Calculated properties

PW6B95-D3(BJ)//ωB97X-D3(BJ) run on homogeneous gas reaction RuO4 + NH3 → RuO2(NH2O)(OH) (addition route) (remark: not checked against measurements; part of the path wasn't followed, so the barrier may be higher) finished: activation enthalpy at 298 K (from separated reactants, singlet path) = 77.5 kJ/mol
harmonic transition-state theory on RPBE//rev-vdW-DF2 run on *CH2OH → *CHOH + *H on Al3Ta(110) (Al-terminated) finished: log10 of the forward rate constant in s⁻¹ (200 °C) = -4.8, log10 of the forward rate constant in s⁻¹ (300 °C) = -1.8, log10 of the forward rate constant in s⁻¹ (400 °C) = 0.4, log10 of the backward rate constant in s⁻¹ (300 °C, per site at unit coverages) = 8.6
r2SCAN+rVV10 run on shorted metal-ferroelectric-metal structure of Pca2_1 ZrO2(001) with W(110) as top and bottom electrodes, 6 cation planes thick, bcc W strained to fit the film, abrupt single-domain model, polarization counted from cubic fluorite, at the interface that the polarization points away from (remark: not checked against measurements) finished: distance from the film's outermost cations to the electrode's first plane = 2.80 Å, buckling of the electrode's first plane = 0.23 Å, Bader charge of the nearer half of the electrode = 3.14 e/nm², mean Bader charge of the film's outermost O = -1.26 e, greatest height of the film's O beyond its outermost cations = 1.41 Å
ωB97M-V//ωB97X-D3(BJ) run on gaseous Mo(O)Et, name: ethyloxomolybdenum (remark: not checked against measurements) finished: vertical ionization energy = 7.24 eV, vertical electron affinity = 0.69 eV
PBEsol run on AlN, As_N-V_N pair, at the energy minimum of the migration path (remark: a rival form or path lies close; not checked against measurements) finished: relaxation volume (charge +1, Fermi level at the valence band top) = 15.6 Å³, relaxation volume (charge +1, Fermi level at the conduction band bottom) = 22.2 Å³
r2SCAN+rVV10//rev-vdW-DF2 run on SiClI2 on the mixed cobalt/silicon-terminated CoSi (100) surface (remark: the same calculation in rev-vdW-DF2 missed its lab check; the slab's lower magnetic state isn't used) finished: formation energy (against HCl(g), SiH4(g), HI(g) and H2(g)) = -4.82 eV
HSE06-D3(BJ)//r2SCAN+rVV10 with a CCSD(T) cluster correction run on otherwise H-covered Si(001)-2×1, calculated in a cell of four dimers, reaction Cl* + H* → HCl(g) (recombinative desorption) at neighbouring atoms of two dimers in one row (Si-Cl and Si-H), periodic surface cell, 1.18 nm² (remark: r2SCAN+rVV10 missed its lab check on barriers; a lower path may exist; the saddle may be that of another motion) finished: activation barrier = 3.19 eV, reverse barrier (from the adsorbed products) = 0.02 eV
optB88-vdW//rev-vdW-DF2 run on dissociation of adsorbed NHN into adsorbed N2 and H on Mo(111) (remark: not checked against measurements) finished: reaction energy (each species adsorbed separately) = -0.55 eV
harmonic transition-state theory on r2SCAN+rVV10//rev-vdW-DF2 run on the reaction Ru(dmpd)* + O* → Ru(CH3C(CH2)CHC(CH2)CH2)* + OH* on Ru(10-15), dmpd: 2,4-dimethylpentadienyl (remark: the same calculation in rev-vdW-DF2 missed its lab check on barriers) finished: log10 of the forward rate constant in s⁻¹ (200 °C, per site at unit coverages) = -5.3, log10 of the forward rate constant in s⁻¹ (300 °C, per site at unit coverages) = -2.1, log10 of the forward rate constant in s⁻¹ (400 °C, per site at unit coverages) = 0.1, log10 of the backward rate constant in s⁻¹ (300 °C, per site at unit coverages) = -1.0
r2SCAN+rVV10 with HSE06 band edges run on 2H-WSe2, Ni_W center (remark: a charge may not be stable; a further charge may be stable; this method missed its lab check) finished: lowest stable charge = -2 e
rev-vdW-DF2 run on *SiCl3CH2CHCH2 → *SiCl2CH2CHCH2 + *Cl on NiSi2(111) (Si-terminated) (remark: this method missed its lab check) finished: activation barrier from the adsorbed reactant = 0.96 eV, energy of the transition state relative to the gas-phase reactant = -0.20 eV
ωB97M-V/SMD//B3LYP-D4 run on third transition state (TS3) in the mechanism by which H3PO4 breaks the Nb–O bond of NbO(OH)2-ONbO(OH)2 (a cluster representing Nb2O5) in water, 3 further explicit waters, etchant at 1 mol/L, a path on which the metal first binds the new group; at this point: 2 H transfers finished: Nb-O Wiberg bond order (bond to the leaving group) = 0.71, intrinsic atomic orbital charge on the central Nb = 1.89 e, intrinsic atomic orbital charge on the leaving O = -0.82 e